Computed values

Q: What does PET-OMAD-S (machine-learned potential) give for HfZrS4 in I41/a?
A: The total-energy difference E − E_P-4m2 is -9.57 meV/atom.